First-principles data

We ran rev-vdW-DF2 on the reaction Ti(NH2)F4* → TiF4* + NH2* on N/Ti-terminated TiN(100) (remark: this method missed its lab check) and found that its activation barrier relative to the adsorbed reactant is 1.24 eV.